DFT results

SiBrCl* dissociation to SiCl* and Br* on Mo/Si-terminated t-MoSi2(110) was studied in rev-vdW-DF2, where its Si-Br distance in the transition state (breaking bond) equals 2.87 Å, its magnitude of the transition state's imaginary frequency (rigid slab) equals 60 cm-1, its net Bader charge on the adsorbate in the transition state equals -0.72 e and its zero-point correction to the forward barrier equals -0.01 eV.